Simulation summary

Within r²SCAN, BeCO3 (Cmc21) is found to have a theoretical density of 2.24 g/cm^3, a decomposition energy (negative if stable) of 193 meV atom⁻¹ and an atomization energy per atom of 5.85 eV atom⁻¹.
rhombohedral NaGeBr3 (R-3, No. 148) was studied in r²SCAN+rVV10, where its theoretical density equals 3.66 g/cm^3, its decomposition energy (negative if stable) equals 27 meV atom⁻¹ and its atomization energy per atom equals 2.96 eV atom⁻¹.
rhombohedral Ag2Nb4O11 (R3c, No. 161) was studied in r²SCAN, where its theoretical density equals 6.12 g/cm^3, its decomposition energy (negative if stable) equals 5 meV atom⁻¹ and its atomization energy per atom equals 6.11 eV atom⁻¹.
trigonal ordered Ga0.5Al0.5As (P3m1, No. 156) was studied in r²SCAN+rVV10, where its theoretical density equals 4.53 g/cm^3, its decomposition energy (negative if stable) equals 1 meV atom⁻¹ and its atomization energy per atom equals 3.75 eV atom⁻¹.
Within r²SCAN, cubic perovskite BaOsO3 is found to have a theoretical density of 9.54 g/cm^3, an atomization energy per atom of 5.64 eV atom⁻¹ and a density of states at the Fermi energy of 0.31 per eV per atom.
triclinic MgBe2F6 (P1, No. 1) was studied in r²SCAN, where its theoretical density equals 2.37 g/cm^3, its decomposition energy (negative if stable) equals 59 meV atom⁻¹ and its atomization energy per atom equals 5.18 eV atom⁻¹.
cubic Li2CaSi (Fm-3m, No. 225) was studied in r²SCAN, where its theoretical density equals 1.93 g/cm^3, its decomposition energy (negative if stable) equals 16 meV atom⁻¹ and its atomization energy per atom equals 2.85 eV atom⁻¹.
monoclinic Sb5Te4 (C2/m, No. 12) (spin-restricted) was studied in r²SCAN, where its theoretical density equals 6.24 g/cm^3, its atomization energy per atom equals 2.48 eV atom⁻¹ and its density of states at the Fermi energy equals 0.271 per eV per atom.
Within r²SCAN, tetragonal AgInSiSe4 (I-4, No. 82) is found to have a theoretical density of 4.87 g/cm^3, a decomposition energy (negative if stable) of 6 meV atom⁻¹ and an atomization energy per atom of 3.39 eV atom⁻¹.
Within r²SCAN, triclinic sodium hexafluoroyttrate (P-1, No. 2) is found to have a theoretical density of 3.53 g/cm^3, a decomposition energy (negative if stable) of 31 meV atom⁻¹ and an atomization energy per atom of 4.82 eV atom⁻¹.
tetragonal Au2Zn2Sn (I4/mmm, No. 139) was studied in r²SCAN, where its theoretical density equals 11.41 g/cm^3, its decomposition energy (negative if stable) equals 58 meV atom⁻¹, its atomization energy per atom equals 2.74 eV atom⁻¹ and its density of states at the Fermi energy equals 0.28 per eV per atom.
Within r²SCAN, BaSn3 (P63/mmc) is found to have a theoretical density of 6.34 g/cm^3, a decomposition energy (negative if stable) of 27 meV atom⁻¹, an atomization energy per atom of 3.45 eV atom⁻¹ and a density of states at the Fermi energy of 0.40 per eV per atom.
Within GGA-PBE, hexagonal LaGa2 (P6/mmm, No. 191) is found to have a theoretical density of 6.38 g/cm^3, a decomposition energy (negative if stable) of -67 meV atom⁻¹, an atomization energy per atom of 3.86 eV atom⁻¹ and a density of states at the Fermi energy of 0.53 per eV per atom.
Within r²SCAN+rVV10, triclinic ZrSCl6 (P-1, No. 2) is found to have a theoretical density of 2.51 g/cm^3, a decomposition energy (negative if stable) of 54 meV atom⁻¹ and an atomization energy per atom of 3.54 eV atom⁻¹.
tetragonal Zr2TiN3 (I4/mmm, No. 139) was studied in GGA-PBE, where its theoretical density equals 6.60 g/cm^3, its decomposition energy (negative if stable) equals 50 meV atom⁻¹, its atomization energy per atom equals 7.26 eV atom⁻¹ and its density of states at the Fermi energy equals 0.40 per eV per atom.
orthorhombic bromine trifluoride (Cmc2_1, No. 36) was studied in r²SCAN, where its theoretical density equals 3.55 g/cm^3, its decomposition energy (negative if stable) equals -27 meV atom⁻¹ and its atomization energy per atom equals 1.91 eV atom⁻¹.
Within r²SCAN+U, orthorhombic Li2CoO3 (Immm, No. 71) is found to have a theoretical density of 4.22 g/cm^3, a decomposition energy (negative if stable) of 85 meV atom⁻¹ and a density of states at the Fermi energy of 0.21 per eV per atom.
orthorhombic KNaAu (Pnma, No. 62) was studied in r²SCAN, where its theoretical density equals 4.65 g/cm^3, its decomposition energy (negative if stable) equals 25 meV atom⁻¹, its atomization energy per atom equals 2.02 eV atom⁻¹ and its density of states at the Fermi energy equals 0.51 per eV per atom.
trigonal Hg2CdBr2F4 (P-3m1, No. 164) was studied in r²SCAN+D4, where its theoretical density equals 6.46 g/cm^3 and its decomposition energy (negative if stable) equals 87 meV atom⁻¹.
Within r²SCAN, RbCaAs (P4/nmm) is found to have a theoretical density of 3.17 g/cm^3, a decomposition energy (negative if stable) of -99 meV atom⁻¹ and an atomization energy per atom of 2.94 eV atom⁻¹.
NaTaN2 (R-3m) was studied in r²SCAN+rVV10, where its theoretical density equals 8.18 g/cm^3, its decomposition energy (negative if stable) equals -174 meV atom⁻¹ and its atomization energy per atom equals 5.93 eV atom⁻¹.
Within r²SCAN, Li3PH2 (R3c) is found to have a theoretical density of 1.37 g/cm^3, a decomposition energy (negative if stable) of 61 meV atom⁻¹ and an atomization energy per atom of 2.60 eV atom⁻¹.
Within r²SCAN+rVV10, orthorhombic Ba(SeH)2 (P2_12_12_1, No. 19) is found to have a theoretical density of 3.91 g/cm^3, a decomposition energy (negative if stable) of 25 meV atom⁻¹ and an atomization energy per atom of 3.42 eV atom⁻¹.
triclinic LiBe3AlS5 (P1, No. 1) was studied in r²SCAN, where its theoretical density equals 2.26 g/cm^3 and its atomization energy per atom equals 4.41 eV atom⁻¹.